First-principles data

| Formula | Symmetry | System | Functional | Remark | Result |
|---|---|---|---|---|---|
| intermetallic Sr2Cu3GaSn4 | P-4m2 | - | r²SCAN-L | doubtful | electronic density of states near the Fermi level (within about 0.2 eV) 0.380 states/eV per atom |
| gold tungsten sulfide (Au2WS4) | I-42m | - | r²SCAN+rVV10 | - | hole conductivity effective mass (directional harmonic mean) 0.582 m_0; arithmetic mean of the Voigt and Reuss shear moduli 20.61 GPa; aggregate Young's modulus Y (VRH) 51.27 GPa; C11 117.3 GPa; C12 21.40 GPa |
| intermetallic Sc2Ir3Pb2 | R3m | - | MACE-MPA-0 (machine-learned potential) | - | B0 126 GPa |
| FeAg2Cu3Sn6 | P3m1 | - | r2SCAN meta-GGA | - | electronic density of states near the Fermi level (within about 0.4 eV) 0.418 states/eV per atom; spin polarization around the Fermi energy -16.49 %; largest local magnetic moment (spin contribution) 2.618 Bohr magnetons |
| intermetallic Sc2Cu9Ga | P4/mmm | with the lattice vectors of Sc2Co9Ga | r2SCAN meta-GGA | - | electronic density of states near the Fermi level (within about 0.4 eV) 0.508 states/eV per atom |
| Ag2HgSiSTe3 | Cm | - | r2SCAN meta-GGA | - | me* 0.14 m_0 |
| Ta2Nb3Au | Cmmm | - | HSE06 hybrid DFT | - | ΘD (elastic) 268.1 K |
| O | C2/m | at 4.5 GPa | r²SCAN+D3(BJ) | - | maximum first-shell O–neighbour separation r_max 1.220 Å; volume strain εV -14.29 % |
| intermetallic TiNi2Pt | P4/mmm | under biaxial strain of -3% in the (001) plane | EAM (force field) | - | strain energy 8.153 meV atom⁻¹; average in-plane normal stress (+ tensile, − compressive) -3.551 GPa |
| C12H10Cl2HgN2O4 | P-1 | under biaxial strain of -3% in the (001) plane | r²SCAN+D3(BJ) | doubtful | hole conductivity effective mass (directional harmonic mean) 1.925 m_0 |
| magnesium palladium boride (Mg2Pd6B) | Fm-3m | -1.5% uniaxial strain parallel to [110] | r2SCAN meta-GGA | - | density ρ 8.900 g/cm^3; average distance from each atom to its closest neighbor 2.228 Å; d_min(Mg–first shell) 2.807 Å; maximum first-shell Mg–neighbour separation r_max 2.856 Å; average strain perpendicular to the loading direction 0.494 % |
| ordered Rb2Zr0.5Ti0.5As2 | I222 | - | r2SCAN meta-GGA | - | B0 22 GPa |
| C14H12O8S4 | P-1 | (001) biaxial strain, ε∥ = +2%, ε⊥ = 0 | r²SCAN+D3(BJ) | doubtful | hole conductivity effective mass (directional harmonic mean) 2.417 m_0 |
| scandium manganese copper silicide (Sc2MnCuSi4) | Amm2 | - | PET-OMat-S (machine-learned potential) | - | formation energy from the elements -0.5 eV atom⁻¹ |
| C6H5IN2 | P-1 | at 4 GPa | HSE06+D3 | - | me* 1.35 m_0 |
| intermetallic RuPd3 | Pm-3m | - | r2SCAN meta-GGA | doubtful | Fermi velocity averaged over the Fermi surface 3.453 10⁵ m/s |
| intermetallic Hf3NbAl12 | Im-3m | - | SevenNet-0 (machine-learned potential) | - | longitudinal wave speed cL in a polycrystal 4.836 km/s; transverse sound velocity vt of the polycrystalline aggregate 1.911 km/s; ΘD (elastic) 251.8 K |
| intermetallic VFe2Ni3 | P4/mmm | - | MACE-MPA-0 (machine-learned potential) | - | B0 199 GPa |
| cesium silver gold selenide (Cs6AgAuSe2) | P-6m2 | - | r2SCAN meta-GGA | - | formation energy from the elements -0.6 eV atom⁻¹ |
| ordered Sn0.45Ge0.15Si0.4 | C2 | +2% uniaxial strain parallel to [001] | DFT (PBEsol) | - | strain energy 2.190 meV atom⁻¹; applied uniaxial stress (σ > 0 for tension) 1.417 GPa |
| C11H7N | P21 | under biaxial strain of +2.25% in the (001) plane | r²SCAN+D4 | - | calculated E_gap 2.8 eV |
| intermetallic TiCuGa2 | Cmcm | - | PET-MAD-S 1.6 (machine-learned potential) | - | B0 121 GPa |
| In5NSb4 | R3m | - | PET-OMat-S (machine-learned potential) | without LO-TO splitting | highest phonon wavenumber at q = 0 (without LO–TO splitting) 462 1/cm |
| ordered LuSe0.8S0.2 | I4/mmm | (001) biaxial strain, ε∥ = -3%, ε⊥ = 0 | HSE06 hybrid DFT | - | calculated E_gap 0.0 eV |